transition-state theory on r²SCAN+rVV10 run on clean (0001) facet of Ru, reaction Hf(NMe2)4 → C8H23HfN4* + H* (by C-H scission; Hf(NMe2)4 = tetrakis(dimethylamido)hafnium) at a full inhibitor layer of isopropanol (bound by iPrOH → C3H7O* + ½ H2; 3.8 per nm²), 1.57 nm² supercell, gas pressure 10 Pa (remark: not checked against measurements; an unconfirmed saddle; the inhibitors move aside, over an unknown barrier; with estimated vibrations) finished: Arrhenius Ea of the reaction from the adsorbed state at 250 °C = 0.92 eV, log10 of the prefactor of the reaction from the adsorbed state in s⁻¹ at 250 °C = 8.6, log10 of the rate constant from the adsorbed state in s⁻¹ at 250 °C = -0.3, log10(k_rev/s⁻¹) at 250 °C = 5.0, log10 of the reaction probability at 250 °C = -14.3